- monoclinic Te2GeO6 in P2_1/c, (010) face, thickness t = 10.3 Å: DFT-PBEsol computed smallest direct gap 2.531 eV
- NaInS2 in R-3m: DFT-PBEsol formation energy from the elements -0.9 eV/atom
- CsAg3S2 in C2/m, (100) surface, 14.6 Å film: PBE+D4 electron affinity χ 3.4 eV
- trigonal Mo3VN4 in P-3m1, v(Mo)⁰ (site 1 of 2), relative to the pure elements, supercell of 32 atoms: PET-OMat-S (machine-learned potential) E_form 1.2 eV
- orthorhombic VTi2ZrHfN5 in Imm2: SevenNet-l3i5 (machine-learned potential) transverse sound velocity v_t of the polycrystalline aggregate 3.830 km/s, Debye temperature (elastic) 582.7 K
- orthorhombic GeSc2SeTe3 in Imm2, (010) face, thickness t = 5.8 Å: DFT (LDA) IP 4.9 eV
- monoclinic ordered Cs0.5Rb0.5BiF4 in P2/m: DFT-r2SCAN formation energy from the elements -2.7 eV/atom
- Ti2Cl3Br3 in Cm: PBE+D3(BJ) (remark: doubtful) mean density of states in a window of roughly ±0.2 eV centred on E_F 0.390 states/eV per atom, degree of spin polarisation around E_F 99.81 %
- Li2In2SeS3 in C2: DFT (LDA) computed largest energy gap near the Fermi level 1.844 eV, computed E_gap (HOMO-LUMO) 1.844 eV
- trigonal Sn2TiSe6 in P-3m1: DFT-HSE06 computed largest energy gap near the Fermi level 0.766 eV, computed E_gap (HOMO-LUMO) 0.766 eV
- anatase-type ZrO2 in I41/amd, (001) surface, 8.0 Å film: DFT-PBE IP 5.9 eV
- monoclinic SnSSe in Cm, two-dimensional crystal, 2-layer: r²SCAN+D3(BJ) (remark: doubtful) IP 6.5 eV